Calculated properties

Within r²SCAN+U, ZnNiF4 [P-1, triclinic] is found to have a NN Zn–F separation of 1.90 Å and a NN Ni–F separation of 1.91 Å. Li2SeO3 [P-1, triclinic] was studied in r²SCAN+rVV10, where its NN Se–O separation equals 1.69 Å and its NN Li–O separation equals 1.89 Å.